DFT results

We ran r²SCAN on CuLiF₃ in Cc and found that its electron mass in a direction 12° away from the perpendicular to the b–c plane is 10 m₀, its conduction-band effective mass at 12° from the c axis is 19 m₀ and its electron effective mass along [010] is 24 m₀.
We ran r2SCAN+rVV10 on Rb2Ce2PaSe6 in C2/m and found that its m_e* along a is 20 m₀ and its electron effective mass along [010] is 21 m₀.
When C₈H₈Br₂O in P2₁ is calculated with r2SCAN+rVV10, the electron mass in a direction 4° away from the perpendicular to the b–c plane is 3.0 m₀, the conduction-band effective mass at 4° from the c axis is 7.4 m₀ and the electron effective mass along [010] is 11 m₀.
We ran r2SCAN+rVV10 on ZrCu₂TlCl₈ in P1̄ and found that its effective electron mass along a direction 11° from [010] is 5.3 m₀, its electron mass 18° off the [101̄] direction is 9.8 m₀ and its electron mass 17° off the [11̄1] direction is 20 m₀.
When C₄H₁₈B₁₀N₂ in C2/c is calculated with r2SCAN+rVV10, the conduction-band effective mass at 5° from the c axis is 4.5 m₀.
We ran r²SCAN on Ho₂Na₂B₂TeO₁₀ in P2₁/c and found that its electron effective mass along a direction 3° from the reciprocal axis c* is 0.58 m₀, its electron effective mass along [010] is 0.68 m₀ and its m_e* at 3° from a is 0.95 m₀.
When Mg₂Na₂AsP in P4mm is calculated with r²SCAN, the electron eff. mass (ab plane) is 0.18 m₀ and the effective electron mass in the c direction is 0.48 m₀.
We ran r²SCAN on WRaN₃ in C2/m and found that its electron effective mass along [010] is 1.1 m₀, its m_e* at 8° from a is 9.0 m₀ and its electron effective mass along a direction 8° from the reciprocal axis c* is 40 m₀.
When C₄H₁₈Ca₂Cl₄O₈ in P2₁/c is calculated with r2SCAN+rVV10, the m_e* at 2° from a is 0.56 m₀, the electron effective mass along [010] is 0.61 m₀ and the electron effective mass along a direction 2° from the reciprocal axis c* is 2.3 m₀.
We ran r2SCAN+rVV10 on LuKPo₂ in P6₃/mmc and found that its electron eff. mass (ab plane) is 0.39 m₀ and its effective electron mass in the c direction is 0.75 m₀.
When SbOF₃ in Imma is calculated with r2SCAN+rVV10, the m_e* along a is 0.40 m₀, the electron effective mass along [010] is 0.65 m₀ and the effective electron mass in the c direction is 0.75 m₀.
When GaNa₃S₃ in P2₁/c is calculated with r²SCAN, the electron effective mass along [010] is 0.31 m₀, the electron mass 17° off the [101̄] direction is 0.32 m₀ and the electron mass 24° off the [101] direction is 0.34 m₀.
We ran r2SCAN+U+rVV10 on NiLi₂Cl₅ in Cmcm and found that its effective electron mass in the c direction is 0.76 m₀, its electron effective mass along [010] is 2.1 m₀ and its m_e* along a is 11 m₀.
When Ag₂RbAsSe₄ in I222 is calculated with r2SCAN+rVV10, the effective electron mass in the c direction is 0.62 m₀, the m_e* along a is 0.73 m₀ and the electron effective mass along [010] is 0.78 m₀.
When Ge3Ir2Te3 in R-3 is calculated with r²SCAN, the electron eff. mass (ab plane) is 0.34 m₀ and the effective electron mass in the c direction is 0.29 m₀.
When K₃O₃N in I4cm is calculated with r²SCAN, the electron eff. mass (ab plane) is 14 m₀ and the effective electron mass in the c direction is 22 m₀.